First-principles data

[r2SCAN+rVV10] hafnium titanium sulfide (Hf2TiS6) [C2/m]: EFG tensor eigenvalue Vzz for Hf = -3.24 ×10²¹ V/m², asymmetry parameter η of the Hf EFG tensor = 0.38, absolute value of the nuclear quadrupole coupling constant of hafnium = 264 MHz, maximum hafnium nuclear quadrupole resonance (NQR) frequency = 55.8 MHz, EFG tensor eigenvalue Vzz for Ti = -1.54 ×10²¹ V/m², asymmetry parameter η of the Ti EFG tensor = 0.02
[r2SCAN+rVV10] LaBiS [I4/mmm]: elastic stiffness constant C11 = 130 GPa, elastic stiffness constant C12 = 64.3 GPa, elastic stiffness constant C13 = 24.9 GPa, elastic stiffness constant C33 = 127 GPa, elastic stiffness constant C44 = 31.4 GPa, elastic stiffness constant C66 = 65.5 GPa
[DFT-r2SCAN] LaPd3Al2 [P6/mmm]: bare conduction-electron plasma energy Ep = 5.14 eV, lowest of the three principal unscreened plasma energies = 3.64 eV, position of the lowest plasmon resonance = 12.03 eV, −ε′/ε″ (633 nm) = 0.42, solar absorptance at zero transmittance = 39 %, light transmittance τv of a 10 nm layer = 38 %
[r2SCAN+rVV10] C10H13Cl2NO4 [P-1]: C 2p orbital occupancy per atom = 2.6, occupied C 2p band center relative to the valence band maximum = -5.61 eV, H 1s orbital occupancy per atom = 0.6, occupied H 1s band center relative to the valence band maximum = -5.84 eV, O 2p orbital occupancy per atom = 4.6, occupied O 2p band center relative to the valence band maximum = -4.29 eV
[r2SCAN+U] ytterbium copper iron oxide (YbCu3Fe4O12) [Im-3]: site-resolved magnetic moment (Yb) = 0.84 μ_B
[r2SCAN shifted to the HSE06 gap] strontium platinum titanium oxide (Sr2PtTiO6) [P21/c]: static refractive index n(0) = 2.36, electronic contribution to the dielectric constant = 5.57, real refractive index (589 nm) = 2.48, birefringence Δn at long wavelengths = 0.012, optical anisotropy Δn (589 nm) = 0.013, energy at which direct absorption first reaches 1 per micrometre = 2.84 eV
[r2SCAN+rVV10] rubidium ytterbium iodide (Rb4YbI6) [R-3c]: bandgap pressure coefficient αP = 204 meV/GPa, theoretical slope of Eg versus the natural logarithm of volume = -2.68 eV, theoretical change in the smallest direct energy gap per unit volumetric strain = -2.69 eV, bulk modulus = 13.2 GPa
[r2SCAN+rVV10] C18H16BrNO2 [P-1]: absolute value of the nuclear quadrupole coupling constant of bromine = 543 MHz, maximum bromine nuclear quadrupole resonance (NQR) frequency = 272 MHz
[r2SCAN+rVV10] At5CuY4 [C2/m]: mean Bader charge on yttrium atoms = 1.60 e, mean Bader charge on copper atoms = -2.70 e, mean Bader charge on astatine atoms = -0.74 e
[r2SCAN+rVV10] KPbP [P63mc]: VB1–VB2 splitting = 0.55 eV
[DFT-HSE06] C17H14AgClN2O5 [P21/m]: theoretical band gap = 2.7 eV
[r2SCAN+rVV10] C10H12IN5O3 [P21]: effective electron mass at 2° to the c direction = 12 m₀, effective electron mass in the b direction = 14 m₀
[r2SCAN+rVV10] AuBr2CsI2 [P21/c]: theoretical Eg^dir = 1.22 eV, theoretical energy gap including spin-orbit interaction = 0.98 eV
[DFT-r2SCAN] CoNi2Cu2 [P-3m1]: EFG tensor eigenvalue Vzz for Co = 2.83 ×10²¹ V/m², asymmetry parameter η of the Co EFG tensor = 0.00, absolute value of the nuclear quadrupole coupling constant of cobalt = 28.8 MHz, maximum cobalt nuclear quadrupole resonance (NQR) frequency = 6.16 MHz, EFG tensor eigenvalue Vzz for Ni = -0.20 ×10²¹ V/m², asymmetry parameter η of the Ni EFG tensor = 0.00
[DFT-HSE06] rubidium calcium uranium oxide (Rb2Ca2UO6) [C2/m]: theoretical band gap = 4.2 eV
[DFT-r2SCAN] AsFSrTi [P4/nmm]: Ti 3d orbital occupancy per atom = 2.9, barycentre of the filled part of the Ti 3d band referenced to the Fermi energy = -1.87 eV, As 4s orbital occupancy per atom = 1.7, barycentre of the filled part of the As 4s band referenced to the Fermi energy = -11.10 eV, As 4p orbital occupancy per atom = 4.3, barycentre of the filled part of the As 4p band referenced to the Fermi energy = -3.02 eV
[r2SCAN+rVV10] Hg2P2Se6 [C2/c]: Hg 5d orbital occupancy per atom = 10, occupied Hg 5d band center relative to the valence band maximum = -6.47 eV, P 3p orbital occupancy per atom = 3.0, Se 4p orbital occupancy per atom = 4.5, occupied Se 4p band center relative to the valence band maximum = -2.40 eV
[DFT-r2SCAN] scandium iron boride (ScFe4B4) [P42/n]: largest sphere-integrated spin magnetic moment = 1.61 μ_B, energy of the most stable non-altermagnetic spin configuration with respect to the most stable altermagnetic one = -78 meV per magnetic atom
[DFT-r2SCAN] AgZnIn2 intermetallic [Amm2] (remark: metallic, and in good metals electrons carry most of the heat): ratio of bulk modulus to shear modulus = 2.90, vl = 3.27 km s⁻¹, vt = 1.59 km s⁻¹, average speed of sound = 1.78 km s⁻¹, Debye temperature (ΘD) = 193 K, lower limit of lattice thermal conductivity = 0.47 W m-1 K-1
[DFT-r2SCAN] BaSr2Pd [Pnna]: formation energy from the elements = -0.3 eV atom⁻¹
[DFT-r2SCAN] MgIn9Ga2 intermetallic [P4/mmm]: In 5s orbital occupancy per atom = 1.3, barycentre of the filled part of the In 5s band referenced to the Fermi energy = -4.70 eV, In 5p orbital occupancy per atom = 1.8, barycentre of the filled part of the In 5p band referenced to the Fermi energy = -3.69 eV, Ga 4s orbital occupancy per atom = 1.5, barycentre of the filled part of the Ga 4s band referenced to the Fermi energy = -4.83 eV
[DFT-HSE06] Ba3Nb6O26Si4 [P-62m]: theoretical Eg^dir = 3.87 eV, theoretical energy gap including spin-orbit interaction = 3.87 eV
[r2SCAN+U shifted to the HSE06 gap] BaBi3Fe3O12Ti [R3]: ordinary-ray index of refraction at a wavelength of 589 nm = 2.51, index of refraction along c at a wavelength of 589 nm = 2.41
[r2SCAN+rVV10] Na3SbTb2Te6 [C2/m]: V/N = 31 A^3/atom